Task: estimate the MACE-MPA-0 (machine-learned potential) result for Ta₈C₅ in #166.
Answer: bulk modulus 275 GPa

Q: What does PET-OMat-S (machine-learned potential) give for Pt₃CoSi₄ in #36?
A: The bulk modulus is 178 GPa.